First-principles data

bare anatase TiO2(101), C atom (bonded to 3 H and C) of intact adsorbed BuSH, coverage 0.86 per nm² / PBEsol ΔSCF on r²SCAN+rVV10 geometries (remark: its lab check passed, but had no case like this) / core-level C 1s binding energy (from the vacuum level of the adsorbate-free surface, calibrated to one measured line): 290.06 eV